Simulation summary

compound & system & theory & remark & result \\
\hline
gaseous SnF4(OH2)⁻ & doublet, in loosely held pieces, anion of: aquatetrafluorotin & ωB97X-D3(BJ) & - & shortest Sn–F distance 1.945 Å; d(Sn–O) 3.867 Å \\
gaseous SnF4(SMe2) & - & PBE0-D3(BJ) & - & shortest Sn-F bond in the coordination sphere of the central atom 1.894 Å; r$_{max}$(Sn–F), central atom to ligand 1.914 Å; central-atom-to-ligand Sn-S distance 2.619 Å; partial charge on the central Sn from IAO population analysis 2.04 e; Bader partial charge on the Sn centre 2.64 e \\
gaseous SnF3Br⁻ & doublet, anion of: bromotrifluorotin & ωB97X-D3(BJ) & - & shortest Sn–F bond length (central atom to ligand) 1.953 Å; maximum Sn–F distance (central atom to ligand) 1.996 Å; d(Sn–Br) 2.691 Å; minimum Br-Sn-F angle 99 °; ∠(Br–Sn–F)_max 157 °; smallest F–Sn–F valence angle 96 ° \\
gaseous SnF4(SMe2)⁺ & doublet, in loosely held pieces, cation of: (dimethyl sulfide)tetrafluorotin & ωB97X-D3(BJ) & - & shortest Sn–F distance 1.869 Å; d(Sn–S) 4.631 Å \\
gaseous SnF4(AsH3) & name: (arsine)tetrafluorotin & ωB97X-D3(BJ) & - & shortest Sn–F bond length (central atom to ligand) 1.893 Å; maximum Sn–F distance (central atom to ligand) 1.910 Å; d(Sn–As) 2.733 Å; minimum As-Sn-F angle 81 °; ∠(As–Sn–F)_max 179 °; smallest F–Sn–F valence angle 99 ° \\
gaseous SnF4(CO)⁺ & doublet, in loosely held pieces, cation of: carbonyltetrafluorotin & ωB97X-D3(BJ) & DFT may falsely share the charge between the ion's pieces & shortest Sn–F distance 1.853 Å; d(Sn–C) 3.395 Å \\